DFT results

K2CdPb (Cmcm, no. 63) by r2SCAN => modulus of elasticity in shear 8.3 GPa, E-modulus 20.9 GPa, Poisson's ratio ν 0.25, mass per unit volume 4.26 g/cm³, bulk modulus 14.0 GPa, universal anisotropy 1.0
SrGaAlTe4 (P4/nbm, no. 125) by r2SCAN+rVV10 => modulus of elasticity in shear 17.7 GPa, E-modulus 44.0 GPa, Poisson's ratio ν 0.24, mass per unit volume 5.04 g/cm³, bulk modulus 28.2 GPa, universal anisotropy 0.45
HfPdPtAu (I-4m2, no. 119) by r2SCAN => modulus of elasticity in shear 82.8 GPa, E-modulus 219 GPa, Poisson's ratio ν 0.32, mass per unit volume 17 g/cm³, bulk modulus 205 GPa, universal anisotropy 0.57
LaSb3Se6 (P21/m, no. 11) by r2SCAN+rVV10 => modulus of elasticity in shear 12.8 GPa, E-modulus 33.7 GPa, Poisson's ratio ν 0.32, mass per unit volume 5.64 g/cm³, bulk modulus 28.8 GPa, universal anisotropy 2.8